Calculated properties

| Compound | Symmetry | Case | Theory | Remark | Result | measured |
|---|---|---|---|---|---|---|
| C3H12AlN | R3m | at 1 GPa | HISS | doubtful | reciprocal of the direction-averaged inverse hole effective mass 3.368 m0 | - |
| CClN | Pmmn | at 3 GPa | rVV10 | doubtful | reciprocal of the direction-averaged inverse hole effective mass 1.987 m0 | - |
| C8H6Te2 | P2_1/c | - | r2SCAN+D3(BJ) | doubtful | reciprocal of the direction-averaged inverse hole effective mass 1.445 m0 | - |
| CaAs4 | P21/c | - | r2SCAN | - | reciprocal of the direction-averaged inverse hole effective mass 0.666 m0; Voigt–Reuss–Hill shear modulus 18.60 GPa; aggregate Young's modulus Y (VRH) 48.63 GPa; Poisson's ratio (Hill) 0.307; polycrystalline P-wave velocity 4.021 km/s | - |
| KAlSe2 | I4/mcm | (001) plane strained biaxially by -2.4% | HLE17 | doubtful | reciprocal of the direction-averaged inverse hole effective mass 1.416 m0 | - |
| Cu2ZnSiSSe3 | P1 | - | rev-vdW-DF2+U | - | reciprocal of the direction-averaged inverse hole effective mass 0.375 m0 | - |
| CsH5P2O8 | P-1 | (100) plane strained biaxially by +3% | PBEsol | doubtful | reciprocal of the direction-averaged inverse hole effective mass 8.536 m0 | - |
| Mg2LaTaO6 | R-3 | +2% uniaxial strain along [11-20] | HSE06 | doubtful | reciprocal of the direction-averaged inverse hole effective mass 2.485 m0 | - |
| C3H3BrO2 | Cmc2_1 | at 2 GPa | r2SCAN+rVV10 | - | reciprocal of the direction-averaged inverse hole effective mass 3.890 m0; median photon energy of the optical transitions 8.806 eV | - |
| Pb3ZrTi2O9 | P4/mmm | at 3 GPa | rSCAN | - | reciprocal of the direction-averaged inverse hole effective mass 0.455 m0 | - |
| Se (elemental selenium) | C222_1 | -3% uniaxial strain parallel to [010] | r2SCAN+D3(BJ) | doubtful: it relaxed to a cell whose proportions differ from the given one's by over 8% | reciprocal of the direction-averaged inverse hole effective mass 0.844 m0; strain-induced change in total energy 0.928 meV per atom; axial stress under uniaxial loading (tensile positive) -0.225 GPa | unstrained Se (trigonal, P3121): hole mass = 1.4 m_e (density-of-states) |
| Sr2BiSbO4BrCl | Pm | at 8 GPa | r2SCAN | - | reciprocal of the direction-averaged inverse hole effective mass 1.190 m0 | - |